First-principles data

PBEsol predicts that As1 Ga3 In2 P4 [No. 8] (P = 4 GPa) has a harmonic mean of the directional hole effective masses of 0.184 m_e.
BEEF-vdW predicts that Sc3Hf2ZrRu3Ir3 [Imm2] (-2.25% biaxial strain in the (010) plane, other dimensions held) has a density of states within about 0.4 eV of the Fermi energy of 0.322 states/eV per atom.
SevenNet-0 (machine-learned potential) predicts that Co4 Ni1 Pt1 [No. 25] has an incompressibility of 246 GPa.
rVV10 gives C6 F8 O4 [No. 2] (P = 6 GPa) a longest C–X distance (X = first-shell neighbor) of 1.471 Å and a volume change of -19.10 %.